Simulation summary

## ordered Cs0.5Rb0.5LaO2 (#187), uniaxial strain ε = -2% along [1-100]
HSE results
computed smallest valence-to-conduction band gap at the same k-point: 4.423 eV
median optical transition energy: 10.56 eV
ΔE vs. the undeformed cell: 3.720 meV per atom
uniaxial stress σ (positive in tension): -2.721 GPa

## Mg2AgAlS4 (#39)
r²SCAN results
energy relative to the ordered I-42m structure: 29.41 meV per atom

## In3Se3S (#166)
SevenNet-0 (machine-learned potential) results
heat of formation: -0.51 eV per atom

## CaAu5Si2 (Immm), -0.5% uniaxial strain along [010]
DFT-LDA results
computed bandgap energy: 0.00 eV